First-principles data

CaLa2Te3 (space group P-3m1, no. 164), +3.6% shear strain between [0001] and [1-100] by DFT-PBEsol => lowest optical-branch frequency at the BZ center (negative for an imaginary mode) 69.73 1/cm
KIrS2 (space group P-3m1, no. 164), on the lattice of KIrSe2 by DFT-PBEsol => lowest optical-branch frequency at the BZ center (negative for an imaginary mode) 67.08 1/cm, mean electronic dielectric constant ε_∞ 9.202, static refractive index n(0) averaged over directions 3.034
Ni5SnSb (space group P4/mmm) by hybrid DFT (HSE06) => lowest optical-branch frequency at the BZ center (negative for an imaginary mode) 108.1 1/cm
AlBAs2 (space group P-4m2, no. 115), +0.75% biaxial strain in the (001) plane by hybrid DFT (HSE06) => lowest optical-branch frequency at the BZ center (negative for an imaginary mode) 83.37 1/cm